Within RPBE on r2SCAN geometries, Sn in solid solution in cubic RuSi in Pm-3m, No. 221 (rich limits from the elemental reference phases or the onset of spontaneous vacancy formation, neglecting secondary compound phases) (remark: not checked against measurements) is found to have an equilibrium activation energy of diffusion as an interstitial, from its most stable site (Ru-rich) of 8.85 eV and an equilibrium activation energy of diffusion as an interstitial, from its most stable site (Si-rich) of 8.38 eV.

Within optB86b-vdW on r2SCAN geometries, dissolved Cr in HfC in Fm-3m (rich limits set by the pure elements or spontaneous vacancies, ignoring other compounds) (remark: not checked against measurements) is found to have an equilibrium activation energy of diffusion as an interstitial, from its most stable site (Hf-rich) of 5.43 eV and an equilibrium activation energy of diffusion as an interstitial, from its most stable site (C-rich) of 6.85 eV.